{"compound": "unsupported 6-cation-layer (001) slab cleaved from ferroelectric o-ZrO₂ (Pca21)", "system": "polar axis along c, 1×2 supercell (53 Å²) with 2 OH⁻ adsorbed on the positive surface and 2 H⁺ on the negative surface, 1 Mg substituting for Zr and 1 oxygen vacancy, dopants in the outermost cation layer of the negative polar surface", "method": "LDA on r²SCAN+rVV10 geometries", "remark": "not checked against measurements", "Mg doping energy relative to NaCl-structure MgO as reactant and monoclinic ZrO₂ as product [eV per Mg]": -0.126}